Task: estimate the r2SCAN ΔSCF result for B on Si's site next to interstitial Na in alpha-quartz SiO2 (P3221) (charge 0, atom: Na with 6 O at 2.14 to 2.54 Å and 1 B at 2.64 Å, part of the defect) (remark: such values missed their lab check, which had only other elements).
Answer: Na 1s binding energy minus that of interstitial sodium in charge state +1 -1.40 eV, Na 1s BE shift due to initial-state effects, relative to the Na_i defect at q = +1 -1.36 eV and final-state contribution to the Na 1s core-level shift relative to interstitial Na in charge state +1 -0.04 eV

Task: estimate the HSE06 ΔSCF on r2SCAN geometries result for the Al_Si–Naᵢ complex in Si (charge 0, atom: Na with 1 Al at 2.53 Å and 9 Si at 2.53 to 2.79 Å, part of the defect) (remark: such values missed their lab check, which had only other elements; one k-point can split like atoms by about 0.3 eV).
Answer: Na 1s binding energy minus that of interstitial sodium in charge state +1 -0.50 eV